{"formula": "monoclinic HfO₂", "case": "Li-Si pair (Liᵢ–Si_Hf), charge -1", "xc": "DFT (r2SCAN)", "remark": "such values missed their lab check", "initial-state O 1s binding-energy shift from the perfect crystal (one atom 3.1 Å from the defect's centre) [eV]": -0.23, "initial-state O 1s binding-energy shift from the perfect crystal (one atom 3.9 Å from the defect's centre) [eV]": -0.23, "initial-state O 1s binding-energy shift from the perfect crystal (one atom 4.0 Å from the defect's centre) [eV]": -0.53}